Calculations on a neutral missing Rh atom in Fe$_{2}$RhNi$_{9}$ [P4/mmm] (48-atom cell, from the pure elements) with PET-OMat-S (machine-learned potential) yield a defect formation energy of 1.08 eV.
Calculations on a (101)-oriented Ru$_{4}$FeGa$_{5}$ surface [P4/mmm] (11.7 Å film) with DFT (PBEsol) yield a work function of 4.17 eV.